DFT results

r²SCAN run on Ag2SiSe3 in P21/c, in the Ag2SiS3 lattice finished: lowest ω_opt(Γ) (< 0 if imaginary) = 17.89 1/cm
HSE run on rock salt CdO, (001) biaxial strain, ε∥ = +2.4%, ε⊥ = 0 finished: lowest ω_opt(Γ) (< 0 if imaginary) = 183.2 1/cm
HSE run on ZnHg2SeTe2 in P3m1 finished: E_f = -0.4 eV/atom
optPBE-vdW run on ZrSnPtS6 in Cm finished: average volume per atom = 22 Å3/atom
GGA-PBEsol run on TlKF2 in R-3m finished: average volume per atom = 20 Å3/atom
PBEsol+D3(BJ) run on BeZnS2 in P-4m2, pressurized to 6 GPa finished: computed direct band gap = 2.918 eV
PBEsol+U run on Mg6TiO8 in Fm-3m finished: computed electronic band gap = 4.1 eV
PET-MAD-S 1.6 (machine-learned potential) run on WPd2Ag in P4/mmm finished: E_f = 0.0 eV/atom